[r2SCAN+rVV10] polar Pca2_1 Hf₀.₅Zr₀.₅O₂(001) slab between two RuAl(110) electrodes held at the same potential, 4 cation planes thick, ordered alloy, CsCl-type RuAl strained to fit the film, abrupt single-domain model, polarization counted from cubic fluorite, at the interface that the polarization points toward (remark: not checked against measurements; the film reconstructed here): areal density of Zr(film)–Al(electrode) contacts = 6.3 per nm², closest Zr(film)···Al(electrode) contact = 2.79 Å, ⟨d⟩ of Zr(film)–Al(electrode) contacts = 3.04 Å, areal density of Hf(film)–Al(electrode) contacts = 6.3 per nm², closest Hf(film)···Al(electrode) contact = 2.81 Å, ⟨d⟩ of Hf(film)–Al(electrode) contacts = 3.18 Å
[transition-state theory on ωB97M-V//r2SCAN+rVV10] GaN(10-10), with one F on each top Ga and one H on each top N, etch step *GaF + *N + HF(g) + H2O(g) → *GaF-F + *N-H + H2O(g) (HF splitting its H-F bond over GaF and N, with H2O as the proton's relay), 0.99 nm² cell (remark: not checked against measurements): log10 of the unimolecular rate constant in s⁻¹ at 25 °C, adsorbed state to transition state = -28.2, log10 of the unimolecular rate constant in s⁻¹ at 250 °C, adsorbed state to transition state = -11.4, log10 of the unimolecular rate constant in s⁻¹ at 600 °C, adsorbed state to transition state = -2.5
[ωB97M(2)//PBE0-D3(BJ)] gas-phase reaction Fe(CO)4(py) → Fe(CO)4 + pyridine, py: pyridine (remark: this method missed its lab check; far from the other functionals; a ground state's spin is unsure): reaction enthalpy for bond cleavage at 298 K = 199.6 kJ/mol
[r2SCAN ΔSCF] CuAu-I ordered InGaAs2 [P-4m2], Sb on Ga's site, In and Ga in alternate (001) planes (the real alloy is mostly random), charge +2, atom: As with 1 Ga at 2.53 Å, 1 Sb at 2.63 Å and 2 In at 2.67 Å, 2.6 Å from the defect (remark: such values missed their lab check; one k-point can split like atoms by about 0.3 eV; less sure, as charge may have moved towards the hole): ΔEB(As 3d) relative to the perfect crystal = 0.92 eV, screening contribution to the As 3d binding-energy shift with respect to the pristine crystal = -0.12 eV
[DFT-HSE06] GaP, defect pair of a P monovacancy and a Ga monovacancy, in its lowest form at each charge (remark: it may have changed its form; not checked against measurements): thermodynamic transition level +1/0 above the valence band edge for -2% biaxial strain on (001), in the most stable defect orientation = 0.354 eV
[transition-state theory on optB88-vdW//r2SCAN+rVV10] amorphous SiO₂ with 4.1 OH per 100 Å² of surface, reaction O-[C3H9Si]* + HfCpCl3 → O-Hf(C5H5)Cl2* + [C3H9Si]Cl (HfCpCl3 = trichloro(cyclopentadienyl)hafnium) at a full inhibitor layer of (dimethylamino)trimethylsilane (bound by SiMe3(NMe2) + H* → SiC3H9* + C2H7N; 2.8 per nm²), less one molecule per cell,, 1.45 nm² cell, gas at 10 Pa (remark: not checked against measurements; one patch of a glass that a learned potential made; the slab has a lower form; with estimated vibrations): decadic logarithm of the rate coefficient in s⁻¹ for reaction out of the adsorbed state at 250 °C = -6.6
[ωB97M-V/SMD//B3LYP-D4] first intermediate in the aqueous cleavage of the Y-O bond of Y(OH)2(H2O)-OSi(OH)3 (a cluster model of a silicate of Y) by H3PO4, 3 further explicit waters, etchant at 1 mol/L, a path on which the metal first binds the new group; at this point: with the bond whole and a new group other than water on the metal: WBI of the Y–O bond to the leaving group = 0.64, partial charge on the central Y from IAO population analysis = 1.51 e, IAO atomic charge on the departing O atom = -1.00 e
[DFT-r2SCAN] amorphous In-Ga-Zn oxide (In:Ga:Zn = 1:3:6), Zn atom (bonded to 4 O at 1.92 to 2.13 Å), defect-free, quenched sample 4 (remark: such values missed their lab check; a learned potential made the glass): ⁶⁷Zn quadrupolar coupling constant C_Q = 37.4 MHz, electric field gradient asymmetry parameter = 0.46
[LAK on r2SCAN geometries] amorphous InGaZnO4, O atom (bonded to 2 In and 1 Ga; 3.96 Å from the defect) at an O vacancy holding one H (charge +1; as H on metal; the missing O was bonded to 1 In, 1 Ga and 2 Zn; nearest metals Zn at 2.1 Å, Ga at 2.1 Å, In at 2.1 Å, Zn at 2.3 Å and Zn at 3.3 Å) (remark: such values missed their lab check; a learned potential made the glass): ¹⁷O quadrupole coupling C_Q (eQV_zz/h) = 3.35 MHz
[RPBE//r2SCAN+rVV10] amorphous HfF4, reaction Hf* + F* + SiH4(g) → HfH* + SiH3F(g) at a top Hf atom (originally bonded to 6 F), 1.39 nm² cell (remark: not checked against measurements; one site of one small amorphous model): reaction energy of ligand uptake = 1.16 eV
[ωB97M-V//ωB97X-D3(BJ)] ionizing collision of an electron with a free SiCl₂(NH₂) molecule producing SiCl(NH₂) + Cl⁺ + 2e (remark: not checked against measurements): 0 K thermochemical limit for the reaction = 15.57 eV
[transition-state theory on HSE06-D3(BJ)//r2SCAN+rVV10] amorphous Al₂O₃ with 7.2 OH per 100 Å² of surface, reaction [C2H5O]* + MoCl5 → Cl* + [C2H5O]MoCl4 at a full inhibitor layer of ethanol (bound by EtOH + OH* → C2H5O* + H2O; 5.4 per nm²), less one molecule per cell,, 1.11 nm² cell, gas at 10 Pa (remark: not checked against measurements; no saddle was found; one patch of a glass that a learned potential made; the products lie above the transition state; the slab has a lower form; with estimated vibrations): log10 of the reactive sticking probability at 400 °C = -0.5
[transition-state theory on HSE06-D3(BJ)//r2SCAN+rVV10] InN (0001) growth surface, 2×2, with N adatoms and H surface coverage, reaction H* + H* → H2(g) (recombinative desorption) at an adatom and the nearest rest atom (N-H and In-H), 1.30 nm² cell (remark: r2SCAN+rVV10 missed its lab check on barriers): log k (base 10, s⁻¹), 400 °C = -7.8, log k (base 10, s⁻¹), 550 °C = -3.9, log k (base 10, s⁻¹), 700 °C = -1.2
[HSE06-D3(BJ)//r2SCAN+rVV10] amorphous HfO2 with 6.7 OH per nm², reaction O-H* + Hf(NMe2)4 → O-Hf(NMe2)3* + HNMe2 (Hf(NMe2)4 = tetrakis(dimethylamido)hafnium) at a full inhibitor layer of bis(dimethylamino)dimethylsilane (bound by SiMe2(NMe2)2 + H* → SiC4H12N* + C2H7N; 1.7 per nm²), less one molecule per cell,, 1.19 nm² cell (remark: not checked against measurements; one patch of a glass that a learned potential made; other bonds change too): transition-state energy relative to the separated reactants = -1.76 eV, ΔETS, inhibited minus uninhibited surface, each at its best site = 0.29 eV, reaction energy from the separated reactants to the adsorbed products = -2.23 eV, reaction energy to the fully separated products, referenced to the separated reactants = -2.17 eV
[r2SCAN+rVV10] Pt(111) bearing 3.7 terrace Cl per nm², etch step *PtCl3 + *Cl → PtCl4(g) (the Pt is an adatom, and takes Cl from the terrace), 1.07 nm² cell (remark: not checked against measurements; a higher saddle may lie on the way; its electronic state is in doubt): activation barrier = 0.51 eV, Ea,rev (from the adsorbed products) = 0.42 eV
[r2SCAN-D4/SMD//B3LYP-D4] the aqueous cleavage of the Hf-N bond of Hf(NH2)3-NHHf(NH2)3 (a cluster model of a nitrogen-rich nitride of Hf) by H3PO4, 3 further explicit waters, etchant at 1 mol/L, a path on which the metal first binds the new group (remark: this method missed its lab check; includes the metal's uptake of water; the metal may hold too few waters; forms with a further bridge, which can be much lower, were left out): relative Gibbs energy of IM3 (bond unbroken, new non-aqua ligand on the metal center, separated reactants = 0, 25 °C) = -602.9 kJ/mol, ΔG‡ of TS4 (H transfer) measured from the separated reactants at 25 °C = -578.3 kJ/mol, Gibbs energy of the fourth intermediate relative to the separated reactants (with the bond whole and a new group other than water on the metal, 25 °C) = -580.9 kJ/mol, free energy of TS5 (Hf-N bond breaking) at 25 °C with respect to the separated reactants = -528.1 kJ/mol, product-complex free energy at 25 °C, referenced to the free reactants = -562.9 kJ/mol
[DFT-r2SCAN] cubic Ru [Fm3̄m, no. 225], Ru vacancy at the (111) coherent twin boundary (remark: not checked against measurements; the reference site may not be converged): segregation energy at the site closest to the fault plane (negative = bound) = -0.083 eV, E_seg at the most stable site near the fault, negative for binding = -0.144 eV
[a collision-limit estimate on ωB97M-V//PBE0-D3(BJ)] gas-phase reaction SEt → S + Et (remark: not checked against measurements): log10 of the upper-bound first-order rate constant (s⁻¹) in the high-pressure limit at 200 °C = -16.6, log10 of the upper-bound first-order rate constant (s⁻¹) in the high-pressure limit at 300 °C = -10.7, log10 of the upper-bound first-order rate constant (s⁻¹) in the high-pressure limit at 400 °C = -6.5
[transition-state theory on optB88-vdW//r2SCAN+rVV10] pristine W(110), (cyclopentadienyl)tris(dimethylamido)hafnium adsorbed on a full inhibitor layer of pyrrole (bound by pyrrole → C4H4N* + ½ H2; 4.7 per nm²), less one molecule per cell,, 1.48 nm² cell, gas at 10 Pa (remark: not checked against measurements; with estimated vibrations): log10 of the equilibrium fractional coverage of the molecular (non-dissociated) precursor state at 250 °C, ignoring its reactions = -3.4
[transition-state theory on PBEsol] single Cu adatom at an Mn-substituted close-packed step of Cu(100), with every second edge atom replaced by Mn (remark: the same calculation in r2SCAN+rVV10 missed its lab check on barriers; the added element's arrangement is assumed; the prefactor is assumed, and may be tenfold off): exchange rate per path for step descent at 25 °C = 13000 s⁻¹, exchange rate per path for step descent at 100 °C = 640000 s⁻¹, exchange rate per path for step descent at 250 °C = 5.6e+07 s⁻¹, exchange rate per path for step descent at 400 °C = 6.6e+08 s⁻¹
[ωB97M-V/SMD//B3LYP-D4] intermediate in the aqueous cleavage of the Ge-H bond of Ge(GeH3)(OH)2-H (a cluster model of germanium) by HF2⁻, 3 further explicit waters, etchant at 1 mol/L, associative path; at this point: adduct: WBI of the Ge–H bond to the leaving group = 0.90, partial charge on the central Ge from IAO population analysis = 1.06 e, IAO atomic charge on the departing H atom = -0.12 e, Wiberg bond index of the newly formed Ge–F bond = 0.37
[r2SCAN+rVV10//rev-vdW-DF2] the reaction Pt(CH2)(CH3)2(Cp)* → Pt(CH3)2(Cp)* + CH2* on Si-terminated PtSi(011) (axes b < a < c) (remark: the same calculation in rev-vdW-DF2 missed its lab check): ETS − EIS, with the adsorbed reactant as initial state = 1.15 eV
[ωB97X-D3(BJ)] gaseous NiCl2(OMe2)⁻, doublet, in loosely held pieces, anion of: dichloro(dimethyl ether)nickel: ZPE = 2.260 eV
[DFT-r2SCAN] amorphous In-Ga-Zn oxide (In:Ga:Zn = 4:1:1), H atom (neighbours Zn at 1.70 Å (which has 4 O); nearest O at 2.25 and 2.33 Å) with the most spin in its sphere at interstitial H (charge 0; as H on metal; nearest metals Zn at 1.7 Å, In at 2.5 Å, In at 2.7 Å, Zn at 2.9 Å and In at 3.1 Å) (remark: a learned potential made the glass; the structure isn't a minimum in HSE06; this form is never the stable one in HSE06): atomic s spin population ρs in the PAW sphere = 0.235 electrons
[DFT-r2SCAN] tetragonal Ta₄N₃ [I4/mmm, no. 139], diffusion of the Al_Ta-V_Ta complex, an ordered alloy (remark: not checked against measurements): solute–vacancy binding enthalpy at 0 K (positive when the pair is bound) = 0.13 eV
[HSE06-D3(BJ)//r2SCAN+rVV10] β-Ga₂O₃(010) slab with a fluorinated surface holding 11.6 F per nm², ligand transfer F* + Al(CH3)3 → CH3* + AlF(CH3)2, which hands CH3 to a top Ga atom (originally bonded to 3 F and 2 O; already with 2 CH3 in place of as many F; already 2.8 Å from its original site), 1.37 nm² cell (remark: r2SCAN+rVV10 missed its lab check on barriers; a barrierless path may exist; a higher saddle may lie on the way; a lower path may exist; a surface atom is also pulled from its site; the surface is metastable, as it has a lower form): Ea from the adsorbed state = 0.97 eV, transition-state energy relative to the separated reactants = -0.42 eV, Ea,rev (from the adsorbed products) = 0.91 eV
[DFT-HSE06] interstitial H₂ molecule in a-InZnO with In:Zn = 1:2, mean over sites beside voids (remark: a learned potential made the glass; not checked against measurements): barrier height of the easiest single hop taking H₂ to one H on metal and an OH group, charge state 0 = 0.40 eV, lowest single-hop migration barrier of H₂ in charge state 0 = 1.12 eV
[rev-vdW-DF2] elementary step SiH₃N(CH₃)₂* + * → SiH₂N(CH₃)₂* + H* on Mo(321) (remark: this method missed its lab check; it probably has a faster way to split): ETS − EIS, with the adsorbed reactant as initial state = 0.04 eV, ETS relative to the gas-phase reactant = -2.94 eV
[ωB97M-V//ωB97X-D3(BJ)] gaseous VO2Br, name: bromodioxovanadium: ΔE for cation relaxation from the neutral equilibrium structure = -0.41 eV, anion relaxation energy (E_relaxed − E_neutral geometry) = -0.36 eV
[PBE0-D3(BJ)//ωB97X-D3(BJ)] gaseous ZrCl2⁻, doublet, anion of: zirconium dichloride: electronic energy of the quartet relative to the doublet = -0.01 eV
[optB88-vdW//rev-vdW-DF2] the reaction SiIN(C(CH3)(NCH3))(CH3)* → Me-amd* + SiI* on Si-terminated NiSi2(111), Me-amd: N,N'-dimethylacetamidinate (remark: the same calculation in rev-vdW-DF2 missed its lab check; a lower path, on which other bonds change too, may exist): ETS − EIS, with the adsorbed reactant as initial state = 0.83 eV
[RPBE//r2SCAN+rVV10] surface site with coordination number 5 on α-AlF₃(011̄2), reaction AlH3* → Al vacancy + AlH3(g) at a top Al atom (originally bonded to 5 F), 1.92 nm² cell (remark: not checked against measurements): E_des of the etch product = 2.46 eV